Calculated properties

With HSE06, we obtain for Sr2SnS3 (C2/m) a theoretical bandgap of 2.72 eV.
With r²SCAN, we obtain for CrB-type ScSi (Cmcm) (+3% biaxial strain in the (100) plane, other dimensions held) a theoretical bandgap of 0.00 eV. As measured, unstrained ScSi (Cmcm) has a band gap of 0 eV (metallic, no gap).
Calculations on delta-tantalum mononitride (at 2.5 GPa) with optB88-vdW yield a theoretical bandgap of 0.00 eV. In experiments on TaN (NaCl type, Fm-3m) at ambient pressure, the band gap is 0 eV (a metal, no gap).
With HSE06, we obtain for As₄Ga₂MgSi (Ama2) a theoretical bandgap of 0.78 eV.